Simulation summary

Compound & Space group & Functional & Heat of formation [eV per atom] \\
\hline
Al$_6$P$_5$As & P3m1 & SevenNet-0 (machine-learned potential) & -0.62 \\